{"formula": "Co2V2O7", "sg": "C2/m", "case": "(010) surface, 8.5 Å film", "xc": "r2SCAN meta-GGA", "remark": "doubtful: the cell isn't fully relaxed", "ionization potential [eV]": 6.00}
{"formula": "orthorhombic In3Ga2As3Sb2(010) surface", "sg": "Imm2", "case": "slab thickness = 4.3 Å", "xc": "HSE06 hybrid DFT", "ionization potential [eV]": 4.89}
{"formula": "CsHgBrI2", "sg": "P21/m", "case": "(010) surface, 16.8 Å film", "xc": "HSE06 hybrid DFT", "ionization potential [eV]": 6.67}
{"formula": "orthorhombic Al2GaPAs2(010) surface", "sg": "Imm2", "case": "slab thickness = 11.9 Å", "xc": "r2SCAN meta-GGA", "ionization potential [eV]": 5.54}
{"formula": "orthorhombic InSbSe3(100) surface", "sg": "Pnma", "case": "slab thickness = 10.1 Å", "xc": "PBEsol+D3(BJ)", "ionization potential [eV]": 5.62}
{"formula": "GeTe", "case": "(100) film, about 12 Å thick", "xc": "HSE06 hybrid DFT", "remark": "doubtful: this k-mesh is coarse for a metal", "ionization potential [eV]": 4.32}
{"formula": "monoclinic Rb4Au2O (rubidium gold oxide)", "sg": "C2/m", "case": "(010) face, slab thickness = 10.8 Å", "xc": "r2SCAN+D3(BJ)", "ionization potential [eV]": 2.68}
{"formula": "monoclinic BeHg5Te6 (beryllium mercury telluride)", "sg": "Cm", "case": "(010) face, slab thickness = 13.5 Å", "xc": "SCAN+rVV10", "ionization potential [eV]": 5.04}
{"formula": "hexagonal Ba2AuCuAs2 (barium gold copper arsenide)", "sg": "P-6m2", "case": "(11-20) face, slab thickness = 4.4 Å", "xc": "DFT (PBEsol)", "ionization potential [eV]": 3.13}
{"formula": "Rb2NaRhBr6 (rubidium sodium rhodium bromide)", "case": "slab cut parallel to the (10-10) plane, roughly 13 angstroms thick, using the ordered phase's crystallographic axes, outermost rubidium atoms replaced by cesium", "xc": "r2SCAN meta-GGA", "ionization potential [eV]": 5.37}
{"formula": "Rb4BeP2 (rubidium beryllium phosphide)", "case": "slab cut parallel to the (11-20) plane, roughly 9 angstroms thick, using the ordered phase's crystallographic axes, outermost beryllium atoms replaced by magnesium", "xc": "HSEsol", "ionization potential [eV]": 2.98}
{"formula": "Ca2B2SiO7", "sg": "P-421m", "case": "(100) surface, 3.5 Å film", "xc": "DFT (PBEsol)", "ionization potential [eV]": 6.04}
{"formula": "BaMgS2", "sg": "Pmmn", "case": "(100) surface, 12.5 Å film", "xc": "r2SCAN meta-GGA", "ionization potential [eV]": 4.94}
{"formula": "KLi2AsBr6", "sg": "R-3", "case": "(11-20) surface, 13.4 Å film", "xc": "TASK", "ionization potential [eV]": 7.03}
{"formula": "tetragonal Li2O (lithium oxide)", "sg": "P42/mnm", "case": "(100) face, slab thickness = 10.7 Å", "xc": "HSE06 hybrid DFT", "ionization potential [eV]": 4.12}
{"formula": "Cd2SSe", "sg": "Pmmn", "case": "(010) surface, 11.0 Å film", "xc": "HSE06 hybrid DFT", "ionization potential [eV]": 5.50}
{"formula": "Pb2CdSnTe4", "sg": "R3m", "case": "(11-20) surface, 6.7 Å film", "xc": "HISS", "ionization potential [eV]": 5.06}
{"formula": "monoclinic NaVF4 (sodium vanadium fluoride)", "sg": "P21/c", "case": "(001) face, slab thickness = 7.3 Å", "xc": "DFT (PBEsol)", "ionization potential [eV]": 4.03}
{"formula": "HgS", "sg": "P42/mnm", "case": "(001) surface, 12.5 Å film", "xc": "r2SCAN-L", "ionization potential [eV]": 5.74, "observed": "HgS (phase not stated): ionisation energy 5.9 eV (photoelectric threshold)"}
{"formula": "monoclinic InGaTe3 (indium gallium telluride)", "sg": "Cc", "case": "(010) face, slab thickness = 19.2 Å", "xc": "r2SCAN+SOC", "ionization potential [eV]": 5.35}
{"formula": "orthorhombic InGa4PAs4(010) surface", "sg": "Imm2", "case": "slab thickness = 6.0 Å", "xc": "DFT (PBEsol)", "ionization potential [eV]": 4.92}
{"formula": "CdHgTe2", "sg": "P3m1", "case": "(11-20) surface, 6.9 Å film", "xc": "DFT (PBEsol)", "ionization potential [eV]": 5.30}
{"formula": "MgHg2Te3", "sg": "Cc", "case": "(010) surface, 6.9 Å film", "xc": "DFT (PBEsol)", "ionization potential [eV]": 5.05}
{"formula": "monoclinic BeTlBr3 (beryllium thallium bromide)", "sg": "C2/m", "case": "(001) face, slab thickness = 16.3 Å", "xc": "HISS+SOC", "ionization potential [eV]": 7.63}